DFT results

With SCAN, we obtain for tetragonal Bi2CaO2Sr4 (space group P4/mmm, #123) a hole mass (harmonic mean over directions) of 0.181 m_e and an energy of mixing from Sr5Bi2O2 and Ca5Bi2O2 in the P4/mmm structure of -13.16 meV/atom.